With RPBE on r2SCAN geometries, we obtain for solute Sb atoms in purple plague (AuAl₂) (Fm-3m, No. 225) (element-rich limits at μi = μi(pure element) or where a vacancy formation energy reaches zero, other compounds neglected) (remark: the same calculation in r2SCAN missed its lab check) an equilibrium activation energy of diffusion by Al vacancies, from its most stable site (Au-rich) of 1.28 eV and an equilibrium activation energy of diffusion by Al vacancies, from its most stable site (Al-rich) of 2.38 eV. Calculations on dissolved Bi in ScAl (Pm-3m) (rich limits set by the pure elements or spontaneous vacancies, ignoring other compounds) with r2SCAN (remark: this method missed its lab check; this route is in doubt) yield an equilibrium activation energy of diffusion by Al vacancies, from its most stable site (Sc-rich) of 2.71 eV and an equilibrium activation energy of diffusion by Al vacancies, from its most stable site (Al-rich) of 3.69 eV.